DFT results

amorphous InZnO_x (In/Zn = 1/1), O atom (bonded to 3 In and 1 Zn; 3.32 Å from the defect) at an O vacancy holding one H (charge -1; as H on metal; the missing O was bonded to 2 In and 1 Zn; nearest metals In at 1.9 Å, Zn at 2.1 Å, In at 2.2 Å, In at 3.2 Å and Zn at 3.6 Å)
functional: r²SCAN
remark: such values missed their lab check; a learned potential made the glass; the structure isn't a minimum in HSE06; it may ionize in a larger cell; metals trap two of the electrons, and in HSE06 such forms are almost never as stable as charge +1
¹⁷O quadrupolar coupling constant C_Q: -2.71 MHz
quadrupolar asymmetry parameter η_Q: 0.52

surface species SiI3N(C(CH3)(NCH3))(CH3) on mixed-terminated (Ni/Si) NiSi(111)
functional: detailed balance with unit sticking on r2SCAN+rVV10//rev-vdW-DF2
remark: the same calculation in rev-vdW-DF2 missed its lab check on binding energies; a lower, chelated state may have been missed; some starts fell apart, so it may be short-lived
log10 of the desorption rate constant in s⁻¹ at 200 °C: 6.1
log10 of the desorption rate constant in s⁻¹ at 300 °C: 8.7
log10 of the desorption rate constant in s⁻¹ at 400 °C: 10.4

gaseous Co(CO)2, name: dicarbonylcobalt
functional: B2GP-PLYP-D3(BJ)//ωB97X-D3(BJ)
remark: spin-contaminated
first vertical ionization energy: 7.90 eV

amorphous GaZnO_x (Ga/Zn = 5/1), Zn atom (bonded to 4 O at 1.94 to 2.04 Å), defect-free, melt-quenched sample 2
functional: r²SCAN
remark: such values missed their lab check; a learned potential made the glass
nuclear quadrupole coupling constant C_Q of ⁶⁷Zn: -16.3 MHz
quadrupolar asymmetry parameter η_Q: 0.87

gaseous CuCl, name: copper monochloride
functional: r2SCAN-D4//ωB97X-D3(BJ)
first vertical ionization energy: 9.82 eV

anatase TiO2 (I41/amd), F on O's site next to a vacancy of Ti, charge -3, atom: Ti with 5 O at 1.81 to 2.15 Å and 1 F at 1.97 Å, 2.0 Å from the defect
functional: PBEsol ΔSCF on r2SCAN geometries
remark: such values missed their lab check, which had only other elements
ΔE_B(Ti 2p) relative to the perfect crystal: -0.29 eV

atomic S adsorbed on Si0.5Ge0.5(100)-(2×1), with one H on each dimer atom, areal density of adsorbates: 0.82 nm⁻²
functional: r2SCAN+rVV10
remark: one random arrangement of the alloy; a bond of the surface opens
Bader net charge on the adsorbed molecule or its fragments: -1.09 e
adsorption-induced vacuum level shift: 0.19 eV
absolute value of the Hirshfeld magnetic moment on the adsorbate: 0.00 μB

amorphous In-Ga-Zn oxide (In:Ga:Zn = 3:1:2), O atom (bonded to 1 In, 2 Ga and 1 Zn; 2.76 Å from the defect) at interstitial H (charge -1; as H on metal; nearest metals Zn at 1.8 Å, In at 1.9 Å, Zn at 2.5 Å, In at 2.7 Å and Ga at 3.3 Å)
functional: r²SCAN
remark: not checked against measurements; a learned potential made the glass; usually not the lowest form at this charge; includes a lasting rearrangement of the glass; without the cell's charged background, about 0.2 eV higher per unit of positive charge; with the core hole its sign may differ
O 1s binding energy shift without final-state effects, relative to the O average in the defect-free film: 0.35 eV
initial-state ΔBE(O 1s) vs. the same atom without the defect: 0.02 eV

Hf0.5Zr0.5O2, non-polar orthorhombic phase (Pbcn), W on 12.5% and compensating vacancies on 6.25% of cation sites, no applied stress, one SQS realization with cell contents Zr14Hf12W4O64
functional: HSE06 on r2SCAN+rVV10 geometries
remark: not checked against measurements
theoretical bandgap energy (counting any defect levels): 4.11 eV

solid Ni(C12H28NP2Se)2 (C12H28NP2Se has SMILES CC(C)P(N=P([Se-])(C(C)C)C(C)C)C(C)C), molecular crystal, space group P21/c, 2 formula units per primitive cell
functional: r2SCAN-D4//rev-vdW-DF2
remark: the same calculation in rev-vdW-DF2 missed its lab check on differences between like compounds
E_sub (no ZPE or thermal corrections): 173.5 kJ mol⁻¹
enthalpy of sublimation at 298 K: 170.8 kJ mol⁻¹
D4 contribution to ΔE_sub (static): 125.7 kJ mol⁻¹

Si(100)-(2×1), with one Cl on each dimer atom, (dimethylamino)trimethylsilane adsorbed, 1.18 nm² cell, gas at 10 Pa
functional: transition-state theory on r2SCAN+rVV10
remark: not checked against measurements
log10(θ) at adsorption-desorption equilibrium for the intact molecule, 250 °C, reactions ignored: -9.1

fcc Cu(111) / Y-terminated CrB-type YSi(010) junction, from bottom to top, 6:2 cell coincidence, strain no more than 1.1%, close-packed rows aligned
functional: GGA-PBEsol
remark: the same calculation in r2SCAN missed its lab check; an idealized interface
W_a for YSi over Cu: 2.14 J m⁻²

Cl transfer to the surface (MoO2Cl2* → MoO2Cl* + Cl*) on the Si-terminated (112) slab of tetragonal MoSi2 with a preadsorbed O layer of 12.1 atoms nm⁻², surface cell area 1.24 nm²
functional: harmonic transition-state theory on r2SCAN+rVV10//rev-vdW-DF2
remark: the same calculation in rev-vdW-DF2 missed its lab check on clean surfaces' barriers; the surface itself rearranges; an adsorbed state may be short-lived; it may split as it lands; the layer has a lower arrangement that the search missed; the saddle has no imaginary mode on a rigid slab; the layer rearranges into a higher form than its reference, and a lower one may exist; may include a further rebuilding of the surface; DFT didn't follow the whole path
log₁₀ of the forward rate constant k_f (s⁻¹) at 200 °C: -9.5
log₁₀ of the forward rate constant k_f (s⁻¹) at 300 °C: -5.9
log₁₀ of the forward rate constant k_f (s⁻¹) at 400 °C: -3.4

amorphous indium gallium zinc oxide with an atomic ratio of In:Ga:Zn = 4:1:1, O atom (bonded to 3 In and 1 Zn; to 2 In and 1 Zn without the defect; 3.87 Å from the defect) at an O vacancy holding two H (charge +2; as one H on metal and a hydroxyl; the missing O was bonded to 3 In and 1 Zn; nearest metals Zn at 1.9 Å, In at 2.1 Å, In at 2.2 Å, In at 2.4 Å and In at 3.6 Å)
functional: r²SCAN
remark: such values missed their lab check; a learned potential made the glass
¹⁷O quadrupolar coupling constant C_Q: -1.67 MHz
quadrupolar asymmetry parameter η_Q: 0.49

amorphous InGaZnO4 with 6.9 OH per nm², reaction HfCl4 → HfCl3* + Cl* at a full inhibitor layer of butanethiol (bound by BuSH + OH* → C4H9S* + H2O; 5.2 per nm²), less one molecule per cell,, 1.16 nm² cell
functional: r2SCAN+rVV10
remark: not checked against measurements; from a constrained structure, not a true saddle; one patch of a glass that a learned potential made; the slab has a lower form; the top may be a constrained point on the way into the layer
apparent barrier (transition state vs. separated reactants): -0.40 eV
E_TS(inhibited) − E_TS(uninhibited), each at its best site: 1.45 eV

Mo native oxide, modeled as a-MoO3 with 4.1 OH/nm², acetic acid adsorbed, 1.46 nm² supercell
functional: r2SCAN+rVV10
remark: one patch of a glass that a learned potential made
adsorption-induced change in cell dipole moment, positive with the positive end outward: 0.39 e Å
adsorption-energy ZPE correction: 0.05 eV
ΔS_ads (harmonic, 250 °C, 1 bar): -178 J/(mol K)

process CH3I(g) + e⁻ → CH3(g) + I⁺(g) + 2e⁻
functional: ωB97M-V//ωB97X-D3(BJ)
reaction threshold energy from thermochemistry at 0 K: 12.64 eV

lone Fe adatom on a suspended 1H-MoS2 sheet, one layer thick, where the three S columns around one ring are vacant, adsorbed state, relaxed
functional: r2SCAN+rVV10
net Bader charge of Fe: 0.29 e
Fe magnetic moment (Hirshfeld): 3.15 μB
total spin magnetic moment: 4 μB
shortest Fe-Mo distance: 2.46 Å

Au adatom defect on a suspended 1T-SnSe2 monolayer
functional: r2SCAN+rVV10
remark: such values missed their lab check
(+1/0) level relative to the valence band maximum: 0.71 eV
(+1/0) level's depth below the conduction band minimum: 0.39 eV
defect level ε(+1/0) with respect to the vacuum level: -5.62 eV

monoclinic ZrO2 (P21/c), F on O's site next to a vacancy of O, charge 0, spin 1/2, on the O site with 4 Zr at a mean 2.21 Å and the O site with 3 Zr at a mean 2.09 Å, about C1 symmetry, nucleus: Zr with 6 O at 2.04 to 2.31 Å, 3.33 Å from the atom with the most spin
functional: PBEsol on HSE06 geometries
local spin population from Voronoi analysis: 0.070 electrons

amorphous In-Ga-Zn oxide (In:Ga:Zn = 2:2:1), O atom (bonded to 1 In and 2 Ga at 1.83 to 2.16 Å), defect-free, quenched sample 8
functional: HSE06 on r2SCAN geometries
remark: such values missed their lab check; a learned potential made the glass
¹⁷O quadrupolar coupling constant C_Q: 5.64 MHz

cubic BAs (F-43m), Y on B's site, neutral, Y relaxed off the site, like an interstitial beside a vacancy
functional: HSE06 (partly with r2SCAN force constants) + T-matrix and Boltzmann transport
remark: the same calculation in r2SCAN missed its lab check; from a small supercell, whose images affect the defect strongly
defect concentration for a 10% reduction in lattice thermal conductivity at 300 K: 2.6e+17 cm⁻³
defect concentration for a 50% reduction in lattice thermal conductivity at 300 K: 2.6e+18 cm⁻³

cubic cobalt metal (Fm-3m), unsupported (111) film with a thickness of 1.8 nm, made, number of atomic layers: 9, T: 300 K, transport axis: [10-1]
functional: r2SCAN on rescaled PBEsol geometries
remark: not checked against measurements; a lower magnetic state may have been missed
ballistic Landauer conductance per unit width at μ − E_F = -0.2 eV: 26.9 G₀/nm
ballistic Landauer conductance per unit width at μ − E_F = -0.1 eV: 26.8 G₀/nm
ballistic Landauer conductance per unit width at μ − E_F = +0.1 eV: 27.0 G₀/nm
ballistic Landauer conductance per unit width at μ − E_F = +0.2 eV: 27.8 G₀/nm

baddeleyite-type hafnium dioxide, Ru substituting for Hf, total magnetic moment 1 μB for q = -3 and 0 μB for q = -4, metastable configuration at q = -3
functional: HISS
remark: one charge is never the lowest (negative U); this method missed its lab check
(-3/-4) level relative to the valence band maximum: 5.67 eV
(-3/-4) level's depth below the conduction band minimum: 0.91 eV